First-principles data

Compound & Space group & System & Method & Remark & Result \\
\hline
pristine W(110) & - & C atom (in C6H5S; bonded to H and 2 C, and to W of the surface; C-C 1.44 Å, C-surface W 2.53 Å; one of 2 alike) of reacted PhSH (split into C6H5S (on W) and H (on W)), coverage 0.88 per nm² & PBEsol ΔSCF on r2SCAN+rVV10 geometries & not checked against measurements; other products may be lower & core-level C 1s binding-energy shift (relative to C bonded to H and 2 C in gaseous PhSH, which has several such atoms, after adding the adsorbate-free surface's work function) -0.56 eV \\
amorphous In-Ga oxide (In:Ga = 1:2) & - & O atom (bonded to 1 In and 2 Ga; 2.97 Å from the defect) at an O vacancy (charge +2; the missing O was bonded to 1 In and 3 Ga; nearest metals Ga at 1.8 Å, Ga at 2.3 Å, In at 2.8 Å, Ga at 3.2 Å and Ga at 3.5 Å) & r²SCAN & such values missed their lab check; a learned potential made the glass & ¹⁷O QCC (C_Q) 3.87 MHz; EFG asymmetry parameter η 0.85 \\
wurtzite AlN & P63mc & Ca on Al's site, charge +1, spin 1, about Cs symmetry, nucleus: Ca with 5 N at 2.16 to 2.85 Å, part of the defect, 2.23 Å from the atom with the most spin & DD-PBE0 on HSE06 geometries & the sign means little, as η is near 1 & eQV_zz/h for ⁴³Ca -3.84 MHz \\
interfacial diffusion of Pt at the Cu(111)/β-Si$_{3}$N$_{4}$(0001) coincidence interface & - & matched at 9:1 surface cells, rotated by 0°, Si3N4 strained by -0.3% and -0.3% & r²SCAN & this method missed its lab check; an idealized interface; may depend on the cell's width & Pt interstitial/interstitialcy migration energy, [$\bar{1}$01] direction 2.55 eV; Pt interstitial/interstitialcy migration energy, [1$\bar{2}$1] direction 2.55 eV \\
Al on the W site at the (103)[010] symmetric tilt grain boundary in C11b WSi$_{2}$ & - & one solute atom per 1.00 nm² & r²SCAN & not checked against measurements & E(solute at its most stable site on either fracture surface) − E(solute substituted in bulk WSi$_{2}$) -3.48 eV \\
product-complex minimum on the gas-phase potential energy surface for the protolysis Pt(CH$_{2}$CHCH$_{2}$)$_{2}$ + CH$_{3}$SH → Pt(CH$_{2}$CHCH$_{2}$)(CH$_{3}$S) + CH$_{3}$CHCH$_{2}$ & - & singlet & ωB97X-D3(BJ) & - & distance between the H and C atoms that become bonded in the reaction 1.10 angstrom; Mayer bond index of the H-C bond that the reaction creates 0.95 \\
transition state of the gas-phase protolysis Ni(EtCp)2 + CH3OH → Ni(CH3O)(EtCp) + EtCpH & - & triplet path; EtCpH: 1-ethylcyclopentadiene & ωB97X-D3(BJ) & - & d(Ni–C) of the breaking bond 2.30 angstrom; breaking-bond Ni-C MBO 0.64; d(H–O) of the breaking bond 1.39 angstrom; breaking-bond H-O MBO 0.26; length of the forming Ni–O bond 1.92 angstrom; Mayer bond order of the incipient Ni···O bond 0.56 \\
CoSi2 & Fm-3m & added Ag atom, having taken the site of one Co, which it pushed off & RPBE & not checked against measurements & formation energy relative to the most stable Ag site in the extreme Co-rich limit, where a native defect has zero formation energy 0.09 eV; formation energy relative to the most stable Ag site in the extreme Si-rich limit, where a native defect has zero formation energy 0.99 eV; ΔE$_{f}$ relative to the most stable Ag site (midpoint chemical potentials) 0.53 eV \\